Computed values

We ran r2SCAN-L on Ni<sub>7</sub>Ca<sub>3</sub>Si<sub>2</sub> (R-3m, #166) (remark: doubtful: it includes the strain energy of another functional's geometry) and found that its formation energy is -0.38 eV/atom.

We ran HSE06 on P<sub>O</sub> (site 3 of 4) in LiHZnCO<sub>4</sub> (Pmn2<sub>1</sub>, #31) (1 in every 16 substituted) and found that its lattice constant a is 3.336 Å, its lattice constant b is 5.516 Å, its lattice constant c is 9.733 Å, its mean distance from the doped site to its nearest neighbour is 1.823 Å and its change in volume per atom is 5.605 %.